Calculations on one Al adatom on Al(111) with substitutional Bi at x = 0.25 in the first atomic layer with r²SCAN+rVV10 (remark: the adatom is metastable, as it's lower once it enters or rearranges the surface; the added element's arrangement is assumed) yield an energy change on swapping places with a surface atom of -1.055 eV.